Simulation summary

According to r2SCAN meta-GGA, the (110) facet of orthorhombic disilicon dinitride oxide (Si2ON2) in Cmc2_1, No. 36 has an ionization energy calculated with the slab's functional of 7.08 eV and an EA (slab functional) of 1.50 eV.
At the r2SCAN+rVV10 level, the chalcopyrite BeSiP2(110) surface shows an ionization energy calculated with the slab's functional of 5.77 eV and an EA (slab functional) of 4.36 eV.
At the r2SCAN+rVV10 level, the cubic Rb2SiCl6(111) surface in Fm-3m, No. 225 (against: GaAs) shows an ionization energy calculated with the slab's functional of 6.66 eV and an EA (slab functional) of 3.13 eV.
At the r2SCAN+rVV10 level, the trigonal NaLiTiF6(11-22) surface in P312, No. 149 (against: InP) shows an ionization energy calculated with the slab's functional of 10.30 eV and an EA (slab functional) of 4.72 eV.